First-principles data

We ran transition-state theory on rev-vdW-DF2//r2SCAN+rVV10 on the etch step (*N)3Si(NH2) + HF(g) → (*N)2SiF(NH2) + *NH (HF breaking the Si-N back bond, with a neighbouring group of the surface as the proton's relay) on amorphous Si3N4 with 4.3 NH2 and 4.3 NH per nm² (at the Si that starts bonded to N at 1.73, N at 1.73, N at 1.79 and N at 1.79 Å, whose 1.79 Å bond breaks, 1.16 nm² cell) (remark: r2SCAN+rVV10 missed its lab check on barriers; a higher saddle may lie on the way; its edge-sharing tetrahedra may be unusually reactive; one patch of a glass that a learned potential made; one site of one small amorphous model; the surface is metastable, as it has a lower form) and found that its decadic logarithm of the barrier-crossing frequency per vacant site in s⁻¹ from the gas at 1 Torr and 250 °C is -2.8, its decadic logarithm of the barrier-crossing frequency per vacant site in s⁻¹ from the gas at 1 Torr and 600 °C is -1.1, its common logarithm of the rate coefficient in s⁻¹ for crossing the barrier from the adsorbed state at 25 °C is -11.9, its common logarithm of the rate coefficient in s⁻¹ for crossing the barrier from the adsorbed state at 250 °C is -1.8 and its common logarithm of the rate coefficient in s⁻¹ for crossing the barrier from the adsorbed state at 600 °C is 3.5.
When the reaction SiH2Cl2(g) → SiH2Cl* + Cl* (dissociative adsorption) at neighbouring atoms of two dimers in one row (bare Si and bare Si) on otherwise H-covered Si(001)-2×1 (2.36 nm² cell) is calculated with transition-state theory on r2SCAN+rVV10 (remark: this method missed its lab check on barriers), the log10 of the number of barrier crossings per second per free site from the gas at 1 Torr, 400 °C is 1.1, the log10 of the number of barrier crossings per second per free site from the gas at 1 Torr, 600 °C is 1.2, the log10 of the number of barrier crossings per second per free site from the gas at 1 Torr, 800 °C is 1.4, the log10 of the number of barrier crossings per second per free site from the gas at 1 Torr, 1000 °C is 1.5, the log10 of the rate coefficient in s⁻¹ for crossing the barrier out of the adsorbed state at 400 °C is 9.4 and the log10 of the rate coefficient in s⁻¹ for crossing the barrier out of the adsorbed state at 600 °C is 10.0.
When the reaction SiH4(g) + Cl* → SiH3* + HCl(g) (exchange with a surface group; the two bonds swap partners) at a surface Ge atom next to Ge on chlorine-passivated silicon (001) surface with 2×1 periodicity (2.36 nm² cell) is calculated with transition-state theory on r2SCAN+rVV10 (remark: not checked against measurements; other bonds change too), the log10 of the number of barrier crossings per second per free site from the gas at 1 Torr, 400 °C is -8.1, the log10 of the number of barrier crossings per second per free site from the gas at 1 Torr, 600 °C is -5.5, the log10 of the number of barrier crossings per second per free site from the gas at 1 Torr, 800 °C is -3.8 and the log10 of the number of barrier crossings per second per free site from the gas at 1 Torr, 1000 °C is -2.6.
When the etch step (*O)2SiF2 + PF5(g) → (*O)SiF3 + *OPF4 (PF5 breaking the Si-O back bond; once the site has reacted with 1 HF) on amorphous SiO$_{2}$ with a surface OH concentration of 4.1 × 10¹⁴ cm⁻² (at the Si that starts bonded to F at 1.57, F at 1.58, O at 1.59 and O at 1.61 Å, whose 1.59 Å bond breaks, 1.45 nm² cell) is calculated with transition-state theory on RPBE//r2SCAN+rVV10 (remark: r2SCAN+rVV10 missed its lab check on barriers; one patch of a glass that a learned potential made; one site of one small amorphous model; the surface is metastable, as it has a lower form), the decadic logarithm of the barrier-crossing frequency per vacant site in s⁻¹ from the gas at 1 Torr and 25 °C is -32.6, the decadic logarithm of the barrier-crossing frequency per vacant site in s⁻¹ from the gas at 1 Torr and 250 °C is -18.7 and the decadic logarithm of the barrier-crossing frequency per vacant site in s⁻¹ from the gas at 1 Torr and 600 °C is -11.1.
When the etch step (*C)3SiH + H2O(g) → (*C)3Si(OH) + H2(g) (H2O replacing H) on 4H-SiC(0001) surface with each topmost Si atom terminated by one H atom (0.98 nm² cell) is calculated with transition-state theory on r2SCAN+rVV10 (remark: this method missed its lab check on barriers; on the hexagonally stacked one of this polytype's two terraces), the decadic logarithm of the barrier-crossing frequency per vacant site in s⁻¹ from the gas at 1 Torr and 25 °C is -22.6, the decadic logarithm of the barrier-crossing frequency per vacant site in s⁻¹ from the gas at 1 Torr and 250 °C is -12.0, the decadic logarithm of the barrier-crossing frequency per vacant site in s⁻¹ from the gas at 1 Torr and 600 °C is -6.2 and the common logarithm of the rate coefficient in s⁻¹ for crossing the barrier from the adsorbed state at 25 °C is -16.5.
When the etch step (*Ge)2(*GeF)GeF + HF(g) → (*Ge)(*GeF)GeF2 + *GeH (HF breaking the Ge-Ge back bond) on Ge(100)-2×1 with the dangling bond of every dimer atom saturated by one F (1.28 nm² cell) is calculated with transition-state theory on r2SCAN+rVV10 (remark: this method missed its lab check on barriers), the decadic logarithm of the barrier-crossing frequency per vacant site in s⁻¹ from the gas at 1 Torr and 25 °C is -14.2, the decadic logarithm of the barrier-crossing frequency per vacant site in s⁻¹ from the gas at 1 Torr and 250 °C is -6.8, the decadic logarithm of the barrier-crossing frequency per vacant site in s⁻¹ from the gas at 1 Torr and 600 °C is -2.8, the common logarithm of the rate coefficient in s⁻¹ for crossing the barrier from the adsorbed state at 25 °C is -13.8, the common logarithm of the rate coefficient in s⁻¹ for crossing the barrier from the adsorbed state at 250 °C is -2.5 and the common logarithm of the rate coefficient in s⁻¹ for crossing the barrier from the adsorbed state at 600 °C is 3.5.
We ran transition-state theory on rev-vdW-DF2//r2SCAN+rVV10 on the ligand transfer F* + GaCl3 → Cl* + GaFCl2, which hands Cl to the added Al atom (originally bonded to 5 F) on defective α-AlF$_{3}$(01-12) surface with one AlF$_{3}$ added as an ad-unit (1.92 nm² cell) (remark: r2SCAN+rVV10 missed its lab check on barriers; a higher saddle may lie on the way; a lower path may exist; the barrier may be largely the molecule's release from another site; the products lie above the transition state) and found that its common logarithm of the reaction frequency per free site in s⁻¹ at 350 °C, gas supplied at 1 Torr is -1.5, its log10 of the unimolecular rate constant in s⁻¹ at 150 °C, adsorbed state to transition state is -7.6, its log10 of the unimolecular rate constant in s⁻¹ at 250 °C, adsorbed state to transition state is -3.5 and its log10 of the unimolecular rate constant in s⁻¹ at 350 °C, adsorbed state to transition state is -0.7.